Simulation summary

Compound, System, Theory, Remark, "Hf 4f7/2 core ionization energy (relative to the vacuum level of the surface with no adsorbate, calibrated using one experimental peak) [eV]"
amorphous Al2O3 surface at a coverage of 7.2 F atoms per nm², "Hf atom (in Cl3Hf; bonded to 3 Cl, and to 2 F and O of the surface) of reacted HfCl4 (split into Cl3Hf (on F and O) and Cl (on Al)), surface coverage 0.90 nm⁻²", r2SCAN ΔSCF on r2SCAN+rVV10 geometries, "its lab check passed, but had no case like this; one small patch, and a learned potential made the glass; the surface is metastable, as it has a lower form; its calibration, in a metal, may not carry over; other products may be lower; less sure for a transition metal in a compound", 23.99
"hydroxylated α-cristobalite SiO2(101) (single silanols, 4.9 OH/nm²)", "Hf atom (in C6H21HfN3O4Ta; bonded to 3 N and O) of the adsorbed product of the step Ta-O-H* + Hf(NMe2)4 → Ta-O-Hf(NMe2)3* + HNMe2 (earlier: TaCl5 binds at O-H and loses Cl as HCl, then H2O replaces the grafted group's Cl with OH, releasing HCl (four times)), surface coverage 0.61 nm⁻²", r2SCAN ΔSCF on r2SCAN+rVV10 geometries, "its lab check passed, but had no case like this; its calibration, in a metal, may not carry over; the product may have lower forms; less sure for a transition metal in a compound", 20.63